Computed values

Formula & System & Functional & Remark & Result \\
\hline
F/Si(110) at a coverage of one F on every top-layer Si atom & etch step (*Si)(*SiF)SiF2 + H2O(g) → (*Si)SiF2(OH) + *SiHF (H2O breaking the Si-Si chain bond; once the site has reacted with 1 F2), 1.25 nm² cell & RPBE//r2SCAN+rVV10 & r2SCAN+rVV10 missed its lab check on barriers & E_a (from the adsorbed state) 1.87 eV; relative TS energy (separated reactants = 0) 1.83 eV; back-reaction barrier 1.66 eV \\
hydrogenated amorphous silicon, with 10% H (modelled as H12Si108) & reaction Si-H + HBr → Si-Br + H2 of one molecule with one Si-H bond, at the bond with the lowest transition state found & PBE0-D3(BJ) on r2SCAN+rVV10 geometries & barely checked against measurements; a learned potential made the glass; probably about 0.2 eV too low, to judge by coupled cluster on molecules; the molecule may have easier ways to react; a higher saddle may lie on the way & barrier height from the molecule's lowest-energy configuration adjacent to the bond 0.18 eV \\
hydroxylated α-Al2O3(0001) (15.3 bridging OH nm⁻²) & reaction O-Ta(NtBu)(NEt2)2* + H2O → O-Ta(NtBu)(NEt2)(OH)* + HNEt2 (co-reactant's ligand exchange; following O-H* + Ta(NtBu)(NEt2)3 → O-Ta(NtBu)(NEt2)2* + HNEt2; the grafted Ta is bonded to one O and two OH of the surface), 1.37 nm² cell & RPBE//r2SCAN+rVV10 & r2SCAN+rVV10 missed its lab check on barriers; a higher saddle may lie on the way; a lower path may exist & activation energy E_a measured from the adsorbed state 1.16 eV; relative energy of the TS (separated reactants = 0) 0.95 eV; reverse barrier height measured from the adsorbed product state 0.63 eV \\
hydroxylated α-cristobalite SiO2(101) (single silanols, 4.9 OH/nm²) & reaction O-SiHMe2* + H2O → O-SiMe2(OH)* + H2 (co-reactant's ligand exchange; following O-H* + SiH2Me2 → O-SiHMe2* + H2; the grafted Si is bonded to one O of the surface), 1.63 nm² cell & rev-vdW-DF2//r2SCAN+rVV10 & r2SCAN+rVV10 missed its lab check on barriers & activation energy E_a measured from the adsorbed state 1.44 eV; relative energy of the TS (separated reactants = 0) 0.79 eV; reverse barrier height measured from the adsorbed product state 2.21 eV \\
(10-10)-oriented GaN functionalized with a single NH2 at every surface Ga site and a single H at every surface N site & reaction N-H* + AlMe3 → N-AlMe2* + CH4 (first ligand exchange), 0.99 nm² cell & rev-vdW-DF2//r2SCAN+rVV10 & r2SCAN+rVV10 missed its lab check on barriers & activation energy E_a measured from the adsorbed state 1.10 eV; relative energy of the TS (separated reactants = 0) -0.25 eV; reverse barrier height measured from the adsorbed product state 1.82 eV \\
amorphous SrTiO3 & reaction Sr-O + NH3 → Sr-NH2 + H-O of one molecule with one Sr-O bond, at the bond with the lowest transition state found & r2SCAN on r2SCAN+rVV10 geometries & barely checked against measurements; a learned potential made the glass; probably about 0.2 eV too low, to judge by coupled cluster on molecules; the search is unsure in glasses with a metal; the attacked bond doesn't fully break & barrier height from the molecule's lowest-energy configuration adjacent to the bond 0.54 eV \\
LiF(100) & ligand transfer F* + Al(CH3)2(OCH3) → OCH3* + AlF(CH3)2, which hands OCH3 to a top Li atom (originally bonded to 5 F), 1.18 nm² cell & HSE06-D3(BJ)//r2SCAN+rVV10 & r2SCAN+rVV10 missed its lab check on barriers; a lower path may exist & E_a from the adsorbed state 1.39 eV; transition-state energy vs. reactants at infinite separation -0.36 eV; activation energy of the reverse reaction, measured from the adsorbed products 0.86 eV; effective barrier including desorption, defined as the largest rise from any state to a later state 2.07 eV \\
hydroxylated hexagonal La2O3(0001) surface with 10.0 OH/nm² & reaction O-Zr(NMe2)3* + H2O → O-Zr(NMe2)2(OH)* + HNMe2 (co-reactant's ligand exchange; following O-H* + Zr(NMe2)4 → O-Zr(NMe2)3* + HNMe2; the grafted Zr is bonded to one O and two OH of the surface), 1.20 nm² cell & ωB97M-V//r2SCAN+rVV10 & r2SCAN+rVV10 missed its lab check on barriers; a higher saddle may lie on the way; the saddle covers only a later part of the step & E_a from the start of the path 0.42 eV; saddle-point energy relative to the separated reactants -0.79 eV; energetic span of the reaction path, desorption included (largest rise from any state to a later one) 0.54 eV \\
H/Ge(110) at a coverage of one H on every top-layer Ge atom & etch step (*Ge)(*GeH)2GeBr + HBr(g) → (*GeH)2GeBr2 + *GeH (HBr breaking the Ge-Ge back bond), 1.36 nm² cell & rev-vdW-DF2//r2SCAN+rVV10 & r2SCAN+rVV10 missed its lab check on barriers & E_a (from the adsorbed state) 1.70 eV; relative TS energy (separated reactants = 0) 1.46 eV; back-reaction barrier 1.72 eV \\
five-coordinate site of α-AlF3(01-12) & ligand transfer F* + AlCl(CH3)2 → Cl* + AlF(CH3)2, which hands Cl to a top Al atom (originally bonded to 5 F), 1.92 nm² cell & RPBE//r2SCAN+rVV10 & r2SCAN+rVV10 missed its lab check on barriers; a lower path may exist; no saddle was found; the ligand ends on another atom & E_a from the adsorbed state 1.24 eV \\
4H-SiC(0001) passivated by one H per top Si atom & reaction Si-H* + ZnEt2 → Si-ZnEt* + C2H6 (ligand exchange on a hydrogen-ended surface), 0.98 nm² cell & HSE06-D3(BJ)//r2SCAN+rVV10 with a ωB97M-V cluster correction & not checked against measurements; on the hexagonally stacked one of this polytype's two terraces & activation energy E_a measured from the adsorbed state 2.00 eV; relative energy of the TS (separated reactants = 0) 1.49 eV; reverse barrier height measured from the adsorbed product state 2.65 eV; overall barrier for reaction and desorption, taken as the largest uphill energy difference from any earlier to any later state 2.00 eV \\
clean InP(110) & etch step CHF3(g) → CHF2 (on 1 P) + F (on 1 In) (CHF3 breaking its C-F bond), 1.47 nm² cell & rev-vdW-DF2//r2SCAN+rVV10 & not checked against measurements & E_a from the adsorbed state 1.21 eV; transition-state energy vs. reactants at infinite separation 0.96 eV; transition-state energy relative to the final state, E_TS − E_FS 1.71 eV; E_a,overall (largest rise from any state to a later one) 1.21 eV \\
clean (110) face of GeO2 in the tetragonal rutile structure & etch step SOCl2(g) → Cl (on 1 Ge) + SOCl (on 1 Ge and 1 O) (SOCl2 breaking its S-Cl bond), 1.07 nm² cell & RPBE//r2SCAN+rVV10 & not checked against measurements; sensitive to the slab's thickness & E_a (from the adsorbed state) 0.28 eV; relative TS energy (separated reactants = 0) 0.61 eV; back-reaction barrier 0.61 eV; overall activation barrier ΔE‡ (largest uphill difference between any state and a subsequent one) 0.61 eV \\
β-Si3N4(0001) with 6.0 NH2 and 6.0 NH per nm² & reaction N-SiH2Cl* + NH3 + NH3 → N-SiH2(NH2)* + NH3·HCl (co-reactant's ligand exchange; following N-H* + SiH2Cl2 → N-SiH2Cl* + HCl; the grafted Si is bonded to one NH of the surface), 1.50 nm² cell & HSE06-D3(BJ)//r2SCAN+rVV10 & r2SCAN+rVV10 missed its lab check on barriers & E_a from the adsorbed state 0.38 eV; saddle-point energy relative to the separated reactants -0.30 eV; reverse reaction barrier relative to the adsorbed product state 0.27 eV \\
otherwise uncovered (110) surface of GaAs & reaction Cl* + H* → HCl(g) (recombinative desorption) at two bonded surface atoms (Ga-Cl and As-H), 1.35 nm² cell & RPBE//r2SCAN+rVV10 & r2SCAN+rVV10 missed its lab check on barriers & activation energy 1.27 eV; reverse reaction barrier relative to the adsorbed product state 0.46 eV \\
otherwise uncovered (110) surface of GaSb & reaction Ga(C2H5)2* → GaC2H5* + H* + C2H4(g) (β-hydride elimination; the group's β H atom goes to a surface Ga atom that is three or more bonds from its site) at two bonded surface atoms (Ga-H and Sb-Ga(C2H5)2), 1.58 nm² cell & r2SCAN+rVV10 & not checked against measurements & activation energy 1.35 eV; reverse reaction barrier relative to the adsorbed product state 0.49 eV; energetic span of the reaction path, desorption included (largest rise from any state to a later one) 1.49 eV \\